First-principles data

Q: What does the study of doping limits (r²SCAN, against HSE06's band edges) give for BaCu2O4 (I41/a)?
A: The p-type doping limit above the valence-band top is 0.47 eV and the n-type doping limit below the conduction-band bottom is -0.79 eV.

Q: What does the study of doping limits (r²SCAN, against HSE06's band edges) give for rhombohedral perovskite KNbO3?
A: The p-type doping limit above the valence-band top is 1.13 eV and the n-type doping limit below the conduction-band bottom is -0.94 eV.

Task: estimate the the study of doping limits (r²SCAN+rVV10, against HSE06's band edges) result for YAl3C3 (P63/mmc).
Answer: p-type doping limit above the valence-band top -0.05 eV and n-type doping limit below the conduction-band bottom -1.18 eV

Task: estimate the the study of doping limits (r²SCAN, against HSE06's band edges) result for Cd3Al2Si3O12 garnet.
Answer: p-type doping limit above the valence-band top 0.88 eV and n-type doping limit below the conduction-band bottom 0.84 eV

Task: estimate the the study of doping limits (r²SCAN+rVV10, against HSE06's band edges) result for Ca3SnSe4 (Cmmm).
Answer: p-type doping limit above the valence-band top -0.52 eV, n-type doping limit below the conduction-band bottom 1.31 eV and higher doping limit 1.31 eV

Q: What does the study of doping limits (r²SCAN, against HSE06's band edges) give for Be4TeO7 (P63mc)?
A: The p-type doping limit above the valence-band top is 0.81 eV.

Task: estimate the the study of doping limits (r²SCAN, against HSE06's band edges) result for Sn3GeO8 (C2/c).
Answer: p-type doping limit above the valence-band top 1.23 eV and n-type doping limit below the conduction-band bottom -2.07 eV

Task: estimate the the study of doping limits (r²SCAN, against HSE06's band edges) result for LiMg14GaS16 (I4/mmm).
Answer: p-type doping limit above the valence-band top 0.99 eV, n-type doping limit below the conduction-band bottom 1.27 eV and lower doping limit 0.99 eV

Task: estimate the the study of doping limits (r²SCAN+rVV10, against HSE06's band edges) result for MoSi2N4 (R3m).
Answer: p-type doping limit above the valence-band top -1.54 eV, n-type doping limit below the conduction-band bottom -0.68 eV and higher doping limit -0.68 eV

Q: What does the study of doping limits (r²SCAN+rVV10, against HSE06's band edges) give for YBiOS2 (P4/nmm)?
A: The p-type doping limit above the valence-band top is 0.00 eV and the n-type doping limit below the conduction-band bottom is -0.26 eV.

Q: What does the study of doping limits (r²SCAN, against HSE06's band edges) give for (NH4)6Tl3Mg8RuF27 (P1)?
A: The p-type doping limit above the valence-band top is -1.20 eV and the n-type doping limit below the conduction-band bottom is 4.18 eV.

Q: What does the study of doping limits (r²SCAN, against HSE06's band edges) give for RbLaO2 (R-3m)?
A: The p-type doping limit above the valence-band top is 0.83 eV and the n-type doping limit below the conduction-band bottom is 0.84 eV.

Task: estimate the the study of doping limits (r²SCAN, against HSE06's band edges) result for SrPdO3 (Pnma).
Answer: p-type doping limit above the valence-band top 0.65 eV and n-type doping limit below the conduction-band bottom -0.75 eV

Q: What does the study of doping limits (r²SCAN+rVV10, against HSE06's band edges) give for ordered AlSe0.5S0.5 (R3m)?
A: The p-type doping limit above the valence-band top is -0.16 eV, the n-type doping limit below the conduction-band bottom is -0.74 eV and the higher doping limit is -0.16 eV.

Q: What does the study of doping limits (r²SCAN, against HSE06's band edges) give for B4As3P (Pmn21)?
A: The p-type doping limit above the valence-band top is -1.21 eV and the n-type doping limit below the conduction-band bottom is -0.13 eV.

Task: estimate the the study of doping limits (r²SCAN, against HSE06's band edges) result for SrPtO3 (Pnma).
Answer: p-type doping limit above the valence-band top -1.33 eV and n-type doping limit below the conduction-band bottom 0.04 eV

Task: estimate the the study of doping limits (r²SCAN, against HSE06's band edges) result for Mg2SeF2 (I41/amd).
Answer: p-type doping limit above the valence-band top 1.43 eV and n-type doping limit below the conduction-band bottom -0.12 eV

Q: What does the study of doping limits (r²SCAN, against HSE06's band edges) give for K2BiNbO6 (Pmc21)?
A: The p-type doping limit above the valence-band top is 1.56 eV and the n-type doping limit below the conduction-band bottom is -2.15 eV.

Q: What does the study of doping limits (r²SCAN, against HSE06's band edges) give for ordered inverse spinel Mg2SnO4 (P4122)?
A: The p-type doping limit above the valence-band top is 1.84 eV and the n-type doping limit below the conduction-band bottom is 0.11 eV.

Q: What does the study of doping limits (r²SCAN, against HSE06's band edges) give for Au4Ti3O8 (R-3m)?
A: The p-type doping limit above the valence-band top is -0.15 eV and the n-type doping limit below the conduction-band bottom is 1.86 eV.

Task: estimate the the study of doping limits (r²SCAN, against HSE06's band edges) result for ZnBeTe2 (Pna21).
Answer: p-type doping limit above the valence-band top -0.76 eV and n-type doping limit below the conduction-band bottom 0.98 eV

Task: estimate the the study of doping limits (r²SCAN+rVV10, against HSE06's band edges) result for Mg2ScSbN4 (P2/c).
Answer: p-type doping limit above the valence-band top 1.11 eV, n-type doping limit below the conduction-band bottom 2.16 eV and lower doping limit 1.11 eV

Task: estimate the the study of doping limits (r²SCAN+rVV10, against HSE06's band edges) result for Nd4PoTe5 (Pmc21).
Answer: p-type doping limit above the valence-band top -0.24 eV and n-type doping limit below the conduction-band bottom -1.30 eV

Q: What does the study of doping limits (r²SCAN, against HSE06's band edges) give for half-Heusler NbIrGe (F-43m)?
A: The p-type doping limit above the valence-band top is -0.15 eV and the n-type doping limit below the conduction-band bottom is -0.61 eV.